Computed values

1. tungsten disilicide (WSi2) in I4/mmm, interstitial silicon (Si_{i}): r2SCAN (remark: not checked against measurements) saddle-point volume minus initial-state volume for a basal-plane jump 1.1 Å^3, in-plane attempt frequency ν* (Vineyard), basal plane 2.4 THz, absolute value of the imaginary vibrational frequency at the transition state for diffusion within the basal plane 2.9 THz